[DFT-HSE06] Pd6In3Tl2Ga (Cmmm) (remark: without LO-TO splitting): top zone-centre optical mode = 191 1/cm
[r2SCAN+D3(BJ)] LuHOSe (P21/m): average high-frequency dielectric constant = 5.125, directionally averaged long-wavelength refractive index = 2.264
[PBEsol+SOC] Zr₂VGa₃ intermetallic (No. 166): net magnetic moment μ = 0.1 μB per atom
[DFT-HSE06] Zr2TaNbGe2 (P-4m2): heat of formation = -0.8 eV per atom
[DFT-r2SCAN] hafnium titanium oxide HfTi₂O (No. 65) (remark: without LO-TO splitting): top zone-centre optical mode = 543 1/cm
[DFT-PBEsol] CaSr3S4 (P4/mmm): heat of formation = -2.2 eV per atom
[PET-OMat-S (machine-learned potential)] BaAgAu₂Ga intermetallic (No. 119) (remark: without LO-TO splitting): top zone-centre optical mode = 131 1/cm
[PBEsol+D3(BJ)] Li₅PS (No. 123): average high-frequency dielectric constant = 5.776, directionally averaged long-wavelength refractive index = 2.403, ne − no = -0.013
[rev-vdW-DF2] BTe (No. 166): volume = 21 Å3/atom
[DFT-PBEsol] La₂CuAsS₅ (No. 46) (remark: doubtful): electron effective mass m* = 0.54 mₑ
[PET-OMat-S (machine-learned potential)] RbCsAg₃AuP₂ (No. 8): Voigt–Reuss–Hill shear modulus = 3.49 GPa, Young's modulus (Voigt–Reuss–Hill average) = 10.00 GPa, maximum phonon frequency at Γ (simulation cell) = 401.9 1/cm, enthalpy of mixing ΔH_mix from the I4̄m2 end members RbCsAu₄P₂ and RbCsAg₄P₂ = -3.779 meV/atom, Poisson's ratio (Voigt–Reuss–Hill average) = 0.431, isotropic aggregate VP = 2.421 km s⁻¹
[DFT-HSE06] θ-Al₂Cu: heat of formation = -0.1 eV per atom [experimental value: formation enthalpy = -9.75 kcal/mol (298 K)]